{"compound": "BeMgSe₂", "space_group": "I4̄2d, tetragonal", "method": "PET-OMAD-S (machine-learned potential)", "remark": "without LO-TO splitting", "maximum zone-center phonon frequency (no LO-TO splitting) [cm-1]": 502}
{"compound": "W₂SnP", "space_group": "P4mm, tetragonal", "method": "SOGGA11", "remark": "without LO-TO splitting", "maximum zone-center phonon frequency (no LO-TO splitting) [cm-1]": 302}
{"compound": "Au₂As", "space_group": "Fm3̄m, cubic", "method": "HSE12", "remark": "without LO-TO splitting", "maximum zone-center phonon frequency (no LO-TO splitting) [cm-1]": 106}
{"compound": "NbBSe", "space_group": "R3̄m, rhombohedral", "system": "-0.75% strain applied along the [11̄00] axis", "method": "r²SCAN+D3(BJ)", "remark": "without LO-TO splitting", "maximum zone-center phonon frequency (no LO-TO splitting) [cm-1]": 691}
{"compound": "YClBr2", "space_group": "C2/m", "system": "+1.5% biaxial strain in the (001) plane", "method": "rVV10", "remark": "without LO-TO splitting", "maximum zone-center phonon frequency (no LO-TO splitting) [cm-1]": 250}
{"compound": "Cd₄SSe₃", "space_group": "R3m, rhombohedral", "system": "(0001)-plane biaxial strain: +1%", "method": "GGA-PBEsol", "remark": "without LO-TO splitting", "maximum zone-center phonon frequency (no LO-TO splitting) [cm-1]": 269}
{"compound": "GaInS₂", "space_group": "R3m, rhombohedral", "method": "MACE-MPA-0 (machine-learned potential)", "remark": "without LO-TO splitting", "maximum zone-center phonon frequency (no LO-TO splitting) [cm-1]": 293}
{"compound": "CaGaP", "space_group": "P4/nmm, tetragonal", "method": "GGA-PBEsol", "remark": "without LO-TO splitting", "maximum zone-center phonon frequency (no LO-TO splitting) [cm-1]": 361}